Formula, Space group, Functional, Remark, Enthalpy of formation [eV/atom]
MgCd4Se3S2, C2, PBEsol+D3(BJ), doubtful: it includes the strain energy of another functional's geometry, -0.69